Calculated properties

* perovskite SrTiO3, (001) film at +0.5% biaxial strain, space group Ima2, pseudocubic axes a ≤ b: PBEsol on r²SCAN+rVV10 geometries (remark: not checked against measurements; its symmetry isn't settled) mean Born effective charge of Sr along a 2.56 e, mean Born effective charge of Sr along b 2.56 e, mean Born effective charge of Sr along c 2.53 e, mean Born effective charge of Ti along a 6.91 e, mean Born effective charge of Ti along b 6.91 e, mean Born effective charge of Ti along c 7.23 e